Simulation summary

r2SCAN predicts that Zr2Pd3Au (P4mm) has a 450 nm reflectance of 44 %, a 550 nm reflectance of 42 %, a 633 nm reflectance of 36 % and a 650 nm reflectance of 35 %. r2SCAN predicts that PrRhC₂ (Amm2) has a 450 nm reflectance of 36 %, a 550 nm reflectance of 41 %, a 633 nm reflectance of 45 % and a 650 nm reflectance of 46 %. r2SCAN gives CaMgCu₂Ga₂ (P3̄m1) a 450 nm reflectance of 58 %, a 550 nm reflectance of 46 %, a 633 nm reflectance of 69 % and a 650 nm reflectance of 71 %. r2SCAN predicts that Y₃Ir₂Sn₄ (C2/m) has a 450 nm reflectance of 47 %, a 550 nm reflectance of 49 %, a 633 nm reflectance of 49 % and a 650 nm reflectance of 49 %. r2SCAN predicts that Sc₃Ni₂Ga₃ (P6̄2m) has a 450 nm reflectance of 50 %, a 550 nm reflectance of 51 %, a 633 nm reflectance of 58 % and a 650 nm reflectance of 60 %. r2SCAN predicts that ordered Zn₂Ga₀.₅Al₀.₅ (F4̄3m) has a 450 nm reflectance of 91 %, a 550 nm reflectance of 93 %, a 633 nm reflectance of 93 % and a 650 nm reflectance of 92 %. r2SCAN predicts that Ba₂Pd₂Cu (C2/c) has a 450 nm reflectance of 43 %, a 550 nm reflectance of 43 %, a 633 nm reflectance of 46 % and a 650 nm reflectance of 46 %. r2SCAN gives ordered Mg₂PtGe₀.₅Si₀.₅ (P6̄m2) a 450 nm reflectance of 48 %, a 550 nm reflectance of 51 %, a 633 nm reflectance of 50 % and a 650 nm reflectance of 50 %. r2SCAN gives LiAcPt₂Sn₂ (P3̄m1) a 450 nm reflectance of 37 %, a 550 nm reflectance of 43 %, a 633 nm reflectance of 60 % and a 650 nm reflectance of 62 %. r2SCAN gives CaMg₃Zn₈ (R3m) a 450 nm reflectance of 80 %, a 550 nm reflectance of 75 %, a 633 nm reflectance of 74 % and a 650 nm reflectance of 74 %. r2SCAN predicts that MgPt₄Cu₃ (Pmma) has a 450 nm reflectance of 57 %, a 550 nm reflectance of 59 %, a 633 nm reflectance of 62 % and a 650 nm reflectance of 63 %. r²SCAN+rVV10 predicts that ordered Rb₀.₅K₀.₅AuTe (P3̄m1) has a 450 nm reflectance of 25 %, a 550 nm reflectance of 23 %, a 633 nm reflectance of 23 % and a 650 nm reflectance of 23 %. r2SCAN gives TaZnGaAl (I4̄m2) a 450 nm reflectance of 48 %, a 550 nm reflectance of 42 %, a 633 nm reflectance of 42 % and a 650 nm reflectance of 42 %. r2SCAN gives Zr5TiIr6 (C2/m) a 450 nm reflectance of 51 %, a 550 nm reflectance of 51 %, a 633 nm reflectance of 52 % and a 650 nm reflectance of 52 %. r2SCAN gives La3Pd7P4 (C2/m) a 450 nm reflectance of 45 %, a 550 nm reflectance of 46 %, a 633 nm reflectance of 47 % and a 650 nm reflectance of 47 %. r²SCAN+rVV10 predicts that BaLa5S6 (C2/m) has a 450 nm reflectance of 16 %, a 550 nm reflectance of 18 %, a 633 nm reflectance of 40 % and a 650 nm reflectance of 48 %. r2SCAN gives V₂CS (R3̄m) a 450 nm reflectance of 43 %, a 550 nm reflectance of 50 %, a 633 nm reflectance of 51 % and a 650 nm reflectance of 52 %. r2SCAN gives Ir₅Zn (P4/mmm) a 450 nm reflectance of 69 %, a 550 nm reflectance of 71 %, a 633 nm reflectance of 68 % and a 650 nm reflectance of 69 %. r2SCAN predicts that Yb2IrGe2 (C2/m) has a 450 nm reflectance of 43 %, a 550 nm reflectance of 43 %, a 633 nm reflectance of 49 % and a 650 nm reflectance of 49 %. r2SCAN gives Sc4NiCu2Ag (R-3m) a 450 nm reflectance of 35 %, a 550 nm reflectance of 36 %, a 633 nm reflectance of 44 % and a 650 nm reflectance of 46 %. r2SCAN predicts that MgPt₂P (Pnma) has a 450 nm reflectance of 43 %, a 550 nm reflectance of 40 %, a 633 nm reflectance of 43 % and a 650 nm reflectance of 44 %. r2SCAN predicts that BaMg₂ZnGe (I4mm) has a 450 nm reflectance of 49 %, a 550 nm reflectance of 54 %, a 633 nm reflectance of 59 % and a 650 nm reflectance of 58 %. r2SCAN predicts that TiTa₂Mn₃ (P4/mmm) has a 450 nm reflectance of 59 %, a 550 nm reflectance of 57 %, a 633 nm reflectance of 55 % and a 650 nm reflectance of 55 %. r2SCAN predicts that La₆Au₅In (Immm) has a 450 nm reflectance of 52 %, a 550 nm reflectance of 62 %, a 633 nm reflectance of 60 % and a 650 nm reflectance of 60 %. r2SCAN predicts that Pd₅Cu₂In (I4/mmm) has a 450 nm reflectance of 57 %, a 550 nm reflectance of 62 %, a 633 nm reflectance of 64 % and a 650 nm reflectance of 65 %. r2SCAN predicts that Ti₅Co₄In (P4/mmm) has a 450 nm reflectance of 52 %, a 550 nm reflectance of 49 %, a 633 nm reflectance of 49 % and a 650 nm reflectance of 49 %. r2SCAN gives CaGe (Cmcm) a 450 nm reflectance of 43 %, a 550 nm reflectance of 43 %, a 633 nm reflectance of 35 % and a 650 nm reflectance of 35 %. r2SCAN predicts that La3Ir3Ga2 (Cmcm) has a 450 nm reflectance of 51 %, a 550 nm reflectance of 52 %, a 633 nm reflectance of 51 % and a 650 nm reflectance of 51 %. r2SCAN gives CaSc₂Ag₃ (P4/mmm) a 450 nm reflectance of 42 %, a 550 nm reflectance of 41 %, a 633 nm reflectance of 49 % and a 650 nm reflectance of 53 %. r2SCAN gives Ca₄Au₃Ga (Pmm2) a 450 nm reflectance of 40 %, a 550 nm reflectance of 53 %, a 633 nm reflectance of 66 % and a 650 nm reflectance of 67 %. r2SCAN predicts that Y₄Pt₃Cu (Pm) has a 450 nm reflectance of 45 %, a 550 nm reflectance of 43 %, a 633 nm reflectance of 49 % and a 650 nm reflectance of 51 %. r2SCAN gives Zr₂MnPt (P4/mmm) a 450 nm reflectance of 45 %, a 550 nm reflectance of 53 %, a 633 nm reflectance of 62 % and a 650 nm reflectance of 64 %.